formula	case	functional	remark	result
Ir(111) coating on lithium niobate-type LiNbO₃(11−20)	-	r²SCAN+rVV10 with HSE06 band edges	-	Schottky barrier height for electrons 1.41 eV
C substituting for Ge at the PdGe(001)/Ge(111) interface	1.2×10¹⁴ cm⁻²	HSE06	another sort of site lies lower; an idealized interface; the same calculation in r2SCAN failed its lab check	n-type SBH 0.59 eV; hole barrier height 0.16 eV
cubic Co₂MnSi(110) contact on tetragonal InGaP₂(100) [zincblende (110)]	-	r²SCAN+rVV10 with HSE06 band edges	this method failed a lab check: a barrier's change between two metals on one substrate	Schottky barrier height for electrons 0.47 eV; Schottky barrier height for holes 1.31 eV
SiGe(100)/Mo₂B interface	-	r²SCAN with HSE06 band edges	this method failed its lab check	Schottky barrier height for electrons 0.60 eV; Schottky barrier height for holes 0.44 eV
hexagonal Ho(0001) contact on hexagonal WS₂(0001)	-	r²SCAN+rVV10 with HSE06 band edges	this method failed a lab check: a barrier's change between two metals on one substrate; 4f levels left out	Schottky barrier height for electrons 0.55 eV; Schottky barrier height for holes 0.95 eV
Cu(111) coating on rock salt-type SrO(110)	-	r²SCAN+rVV10 with HSE06 band edges	-	Schottky barrier height for electrons 1.85 eV
1L MoS₂ contacted by Bi(01-12)	-	r²SCAN+rVV10 with HSE06 band edges	this method failed a lab check: a barrier's change between two contacts, against spectra	Schottky barrier height for electrons 0.372 eV; Schottky barrier height for holes 1.705 eV
substitutional Sc on the Ni site at the NiSi(101)/Si(111) interface	1.95×10¹⁴ cm⁻²	HSE06	another sort of site lies lower; a lone dopant may differ; an idealized interface; the same calculation in r2SCAN failed its lab check	n-type SBH 0.39 eV; hole barrier height 0.77 eV
cubic CoSi₂(111) contact on tetragonal CaMoO₄(112)	-	r²SCAN+rVV10 with HSE06 band edges	this method failed a lab check: a barrier's change between two metals on one substrate	Schottky barrier height for electrons 0.54 eV; Schottky barrier height for holes 4.28 eV
CoSi2 on Si(001), with segregated B	-	r²SCAN with HSE06 band edges	this method failed its lab check	Schottky barrier height for electrons 0.81 eV; Schottky barrier height for holes 0.31 eV
InP(100)/Re₃B interface	-	r²SCAN with HSE06 band edges	this method failed its lab check	Schottky barrier height for electrons 0.44 eV; Schottky barrier height for holes 0.90 eV
6H-SiC(000-1)/Fe interface	-	r²SCAN with HSE06 band edges	this method failed its lab check	Schottky barrier height for electrons 0.67 eV; Schottky barrier height for holes 2.24 eV
Pm-3m TiIr3(110) on Pnma LaRhO3(100)	-	r²SCAN+rVV10 with HSE06 band edges	this method failed a lab check: a barrier's change between two metals on one substrate	Schottky barrier height for electrons 1.14 eV; Schottky barrier height for holes 1.00 eV
Si with an Al₀.₅Sm₀.₅O₁.₀₉N₀.₂₇ overlayer	-	r²SCAN with hybrid band edges	a learned potential made the glass; this method failed its lab check; 4f levels left out	conduction band offset (Al₀.₅Sm₀.₅O₁.₀₉N₀.₂₇ relative to Si) 1.303 eV; valence band offset (hole barrier) 2.246 eV
cubic Al(111) contact on orthorhombic Si₂N₂O(100)	-	r²SCAN+rVV10 with HSE06 band edges	this method failed a lab check: a barrier's change between two metals on one substrate	Schottky barrier height for electrons 3.39 eV; Schottky barrier height for holes 3.26 eV
Pm-3m NbO(100) on P212121 BaGeO3(001)	-	r²SCAN+rVV10 with HSE06 band edges	this method failed a lab check: a barrier's change between two metals on one substrate	Schottky barrier height for electrons 0.52 eV; Schottky barrier height for holes 4.99 eV
orthorhombic TiGe₂(010) contact on hexagonal BN(0001)	-	r²SCAN+rVV10 with HSE06 band edges	this method failed a lab check: a barrier's change between two metals on one substrate	Schottky barrier height for electrons 3.20 eV; Schottky barrier height for holes 2.32 eV
H-terminated diamond(111)/TiSi₂ interface	-	r²SCAN with HSE06 band edges	this method failed its lab check	Schottky barrier height for electrons 4.82 eV; Schottky barrier height for holes 0.48 eV
hexagonal Ti₂InN(0001) contact on orthorhombic SrCO₃(001)	-	r²SCAN+rVV10 with HSE06 band edges	this method failed a lab check: a barrier's change between two metals on one substrate	Schottky barrier height for electrons 1.09 eV; Schottky barrier height for holes 5.31 eV
AlN(000-1)/Au interface	-	r²SCAN with HSE06 band edges	this method failed its lab check	Schottky barrier height for electrons 4.64 eV; Schottky barrier height for holes 0.97 eV
cubic Fe₄N(110) contact on cubic CdTe(110)	-	r²SCAN+rVV10 with HSE06 band edges	this method failed a lab check: a barrier's change between two metals on one substrate	Schottky barrier height for electrons 0.16 eV; Schottky barrier height for holes 1.13 eV
trigonal PtSe₂(0001) contact on cubic YPtSb(110)	-	r²SCAN+rVV10 with HSE06 band edges	this method failed a lab check: a barrier's change between two metals on one substrate	Schottky barrier height for electrons 0.79 eV; Schottky barrier height for holes -0.15 eV
Fm-3m HfN(100) on Pnnm CaCl2(100)	-	r²SCAN+rVV10 with HSE06 band edges	this method failed a lab check: a barrier's change between two metals on one substrate	Schottky barrier height for electrons 1.88 eV; Schottky barrier height for holes 5.17 eV
Y5Si3 on In2AsP(001)	-	r²SCAN with HSE06 band edges	this method failed its lab check	Schottky barrier height for electrons -0.35 eV; Schottky barrier height for holes 1.10 eV